Computed values

crystal & system & theory & remark & coverage-induced shift of the transition-state energy from its clean-surface value, both relative to the gas phase [eV] \\
\hline
reaction Rh(EtCp)(cod)* → Rh(cod)* + (EtCp)* on Rh(111) precovered with 7.6 O per nm² & 1.57 nm² cell, cod: 1,5-cyclooctadiene & r²SCAN+rVV10//rev-vdW-DF2 & the same calculation in rev-vdW-DF2 missed its lab check on clean surfaces' barriers; the layer has a lower arrangement that the search missed; the layer rearranges into a higher form than its reference, and a lower one may exist; the search may have missed a lower arrangement of the layer; the clean surface's value is doubtful; the saddle is mainly another motion than the bond's breaking; the slab's lower magnetic state isn't used; it binds differently on the clean surface & 0.71 \\
the reaction Ni(iPr-dad)2* → Ni(iPr-dad)* + iPr-dad* on Ni/Si-terminated NiSi(111) precovered with 3.9 CH3 per nm² & 1.54 nm² cell, iPr-dad: 1,4-diisopropyl-1,4-diazabutadiene & optB88-vdW//rev-vdW-DF2 & the same calculation in rev-vdW-DF2 missed its lab check on clean surfaces' barriers; the clean surface's value is doubtful; DFT didn't follow the whole path; it binds differently on the clean surface & 2.21 \\